Computed values

| formula | symmetry | functional | remark | bulk modulus divided by modulus of rigidity | longitudinal sound velocity [km s⁻¹] | shear sound velocity [km s⁻¹] | average sound speed v_avg [km s⁻¹] | Debye characteristic temperature [K] | κ_L,min [W m⁻¹ K⁻¹] |
|---|---|---|---|---|---|---|---|---|---|
| C10H4Cl8N2Zn | P42nm | r²SCAN+rVV10 | - | 2.11 | 3.26 | 1.76 | 1.96 | 232 | 0.59 |
| In3La10Sn3 | P-62m | r²SCAN | metallic, and in good metals electrons carry most of the heat | 1.98 | 3.42 | 1.88 | 2.10 | 191 | 0.37 |